First-principles data

## α-NiMoO4, Mn-on-Ni substitution (Mn_Ni) (site 1 of 2), 1 in 4
DFT-r2SCAN results
lattice constant a: 9.623 Å
lattice constant b: 8.826 Å
lattice constant c: 7.666 Å
mean distance from the doped site to its 6 nearest neighbours: 2.088 Å
change in volume per atom: 2.117 %

## Cs4Cu2SbBi (Amm2, No. 38), Zn-on-Cu substitution (Zn_Cu), 1 in 8
DFT-r2SCAN results
lattice constant a: 7.048 Å
lattice constant b: 11.87 Å
lattice constant c: 8.004 Å
mean distance from the doped site to its 2 nearest neighbours: 2.539 Å
change in volume per atom: 0.646 %

## Ga4Al4N7As (Cm, No. 8), Hg-on-Al substitution (Hg_Al) (site 3 of 4), 12.5% Hg
DFT-r2SCAN results
lattice constant a: 22.41 Å
lattice constant b: 3.208 Å
lattice constant c: 5.775 Å
mean distance from the doped site to its 3 nearest neighbours: 2.193 Å
change in volume per atom: 3.185 %

## intermetallic MgFeRhPt (F-43m, No. 216), Zn-on-Rh substitution (Zn_Rh), 1 in 8
DFT-r2SCAN results
lattice constant a: 6.123 Å
mean distance from the doped site to its 8 nearest neighbours: 2.671 Å
change in volume per atom: 0.413 %

## MnFeIr2Co2Ga2 (P-4m2, No. 115), vanadium-on-Mn substitution, 1 in 4
DFT-r2SCAN results
lattice constant a: 4.184 Å
lattice constant c: 5.883 Å
mean distance from the doped site to its 8 nearest neighbours: 2.535 Å
change in volume per atom: 0.377 %

## Hf2SnGeO8 (P2/m, No. 10)
DFT-r2SCAN results
lattice constant a: 4.714 Å
lattice constant b: 3.135 Å
lattice constant c: 9.465 Å

## Sr2P (strontium phosphide) (R-3m, No. 166)
DFT-r2SCAN results
lattice constant a: 4.460 Å
lattice constant c: 22.42 Å
density: 2.660 g/cm³
mean distance to the nearest neighbour: 3.011 Å
shortest distance between two atoms: 3.011 Å

## intermetallic CoSn2 (I4/mcm, No. 140), Sb-on-Sn substitution (Sb_Sn), 1 in 16
DFT-r2SCAN results
lattice constant a: 6.298 Å
lattice constant c: 5.457 Å
mean distance from the doped site to its 15 nearest neighbours: 3.140 Å
change in volume per atom: 0.145 %

## In4GaAs5 (indium gallium arsenide) (I-4, No. 82)
DFT-r2SCAN results
lattice constant a: 9.511 Å
lattice constant c: 6.021 Å
density: 5.509 g/cm³
mean distance to the nearest neighbour: 2.552 Å
shortest distance between two atoms: 2.470 Å

## Hf3Zr3CoSb2 (P-62m)
DFT-r2SCAN results
lattice constant a: 7.748 Å
lattice constant c: 3.609 Å

## Ti4AlSiC2 (P-6m2)
DFT-r2SCAN results
lattice constant a: 3.054 Å
lattice constant c: 13.23 Å

## Ca5Bi3O (Fmmm), W substituting for Bi (9-fold site), 1 in 12
DFT-PBEsol results
lattice constant a: 11.57 Å
lattice constant b: 11.67 Å
lattice constant c: 14.60 Å
mean distance from the doped site to its 9 nearest neighbours: 3.185 Å
change in volume per atom: -1.082 %

## intermetallic YCuAl2 (C2/m, No. 12)
DFT-r2SCAN results
lattice constant a: 9.432 Å
lattice constant b: 5.445 Å
lattice constant c: 8.940 Å

## chalcopyrite CdGeAs2
DFT-r2SCAN results
lattice constant a: 5.984 Å
lattice constant c: 11.31 Å
experiment: a = 5.943, c = 11.217 Å (tetragonal)

## PdNiSn (P-62m)
DFT-r2SCAN results
lattice constant a: 7.081 Å
lattice constant c: 3.242 Å
density: 10.04 g/cm³
mean distance to the nearest neighbour: 2.597 Å
shortest distance between two atoms: 2.551 Å

## WPtAu (P4/nmm)
DFT-r2SCAN results
lattice constant a: 2.793 Å
lattice constant c: 12.46 Å
density: 19.68 g/cm³
mean distance to the nearest neighbour: 2.734 Å
shortest distance between two atoms: 2.705 Å

## InSnVBr6 (P312), Se substituting for Br, 1 in 18
DFT-r2SCAN results
lattice constant a: 7.125 Å
lattice constant c: 6.898 Å
mean distance from the doped site to its nearest neighbour: 2.338 Å
change in volume per atom: -1.048 %

## Cs2CeBr6 (cesium cerium bromide) (P-3m1, No. 164)
DFT-r2SCAN results
lattice constant a: 7.874 Å
lattice constant c: 6.426 Å
density: 4.261 g/cm³
mean distance to the nearest neighbour: 3.033 Å
mean distance from Br to its nearest neighbour: 2.784 Å

## Nb4InGaB2 (niobium indium gallium boride) (P-6m2, No. 187)
DFT-r2SCAN results
lattice constant a: 3.220 Å
lattice constant c: 14.11 Å

## B3InSb3As (Pmm2, No. 25)
DFT-r2SCAN results
lattice constant a: 3.790 Å
lattice constant b: 3.837 Å
lattice constant c: 11.28 Å
density: 5.947 g/cm³
mean distance to the nearest neighbour: 2.309 Å
mean distance from In to its 4 nearest neighbours: 2.666 Å

## WMoS3Se, 2D sheet
DFT-r2SCAN results
lattice constant a: 3.214 Å
lattice constant b: 5.567 Å
height between the outermost atoms: 3.265 Å

## K2AlH5 (potassium aluminum hydride) (P4/mmm, No. 123), Pb-on-Al substitution (Pb_Al), 1 in 4
DFT-r2SCAN results
lattice constant a: 5.937 Å
lattice constant c: 3.750 Å
mean distance from the doped site to its 6 nearest neighbours: 2.084 Å
change in volume per atom: 7.270 %

## Hf3TiSe8 (hafnium titanium selenide) (P-3m1, No. 164), P-on-Se substitution (P_Se) (site 3 of 4), 1 in 24
r2SCAN+D3(BJ) results
lattice constant a: 3.709 Å
lattice constant c: 24.25 Å
mean distance from the doped site to its 3 nearest neighbours: 2.437 Å
change in volume per atom: -1.397 %

## rhombohedral LaGaO3, vanadium-on-Ga substitution, 1 in 8
DFT-r2SCAN results
lattice constant a: 5.541 Å
lattice constant c: 13.34 Å
mean distance from the doped site to its 6 nearest neighbours: 1.997 Å
change in volume per atom: 0.272 %